Calculated properties

According to SevenNet-l3i5 (machine-learned potential), an As_Te center (site 1 of 2) in Zn8S3Se3Te2 (space group P3m1, no. 156) (substituted fraction x = 1/6) has a substitutional energy of 0.65 eV.